Calculated properties

harmonic transition-state theory on RPBE//rev-vdW-DF2 run on CH3CHO* dissociation to CH2CHO* + H* at the (0001) surface of ruthenium finished: log10 of the forward rate constant in s⁻¹ (200 °C) = 10.8, log10 of the forward rate constant in s⁻¹ (300 °C) = 11.2, log10 of the forward rate constant in s⁻¹ (400 °C) = 11.5, log10 of the backward rate constant in s⁻¹ (300 °C, per site at unit coverages) = 8.0, log10 of the reaction probability per collision from the gas (300 °C) = -5.4